{"formula": "MnPd5Sn", "sg": "P4/mmm", "xc": "r2SCAN", "shear modulus [GPa]": 47.4, "Young's modulus [GPa]": 128, "Poisson ratio": 0.35, "density [g/cm³]": 10.1, "hydrostatic bulk modulus [GPa]": 144, "universal anisotropy index": 1.7}
{"formula": "YScGe2O7", "sg": "C2", "xc": "r2SCAN", "shear modulus [GPa]": 47.0, "Young's modulus [GPa]": 126, "Poisson ratio": 0.35, "density [g/cm³]": 4.51, "hydrostatic bulk modulus [GPa]": 130, "universal anisotropy index": 2.2}
{"formula": "La₂MgFeO₆", "sg": "C2/m", "xc": "r²SCAN+U", "shear modulus [GPa]": 73.3, "Young's modulus [GPa]": 189, "Poisson ratio": 0.29, "density [g/cm³]": 6.30, "hydrostatic bulk modulus [GPa]": 149, "universal anisotropy index": 0.42}
{"formula": "CaMgIr", "sg": "Pnma", "xc": "r2SCAN", "shear modulus [GPa]": 36.4, "Young's modulus [GPa]": 93.8, "Poisson ratio": 0.29, "density [g/cm³]": 6.86, "hydrostatic bulk modulus [GPa]": 73.8, "universal anisotropy index": 0.33}